At the ωB97X-D3(BJ) level, the transition state of the gas-phase oxidative addition Ir(Me-amd)(CO) + CH3CH2I → Ir(Me-amd)(C2H5)I(CO) (singlet path; Me-amd: N,N'-dimethylacetamidinate) shows a length of the breaking C–I bond of 2.36 angstrom, an order of the breaking carbon-iodine bond from Mayer analysis of 0.75, a distance between the Ir and C atoms of the bond being made of 2.60 angstrom, an Ir–C Mayer bond order (forming bond) of 0.27, a distance between the Ir and I atoms of the bond being made of 2.60 angstrom and an Ir–I Mayer bond order (forming bond) of 0.62.